DFT results

ZrHf2Ru (space group No. 99), at the lattice parameters of ZrTa2Ru
functional: DFT-PBEsol
phonon-limited in-plane resistivity ρ_ab at 300 K: 23.69 μΩ-cm
phonon contribution to the c-axis resistivity at 300 K: 37.92 μΩ-cm
λ_e-ph: 0.759
electronic mean free path at T = 300 K: 3.123 nm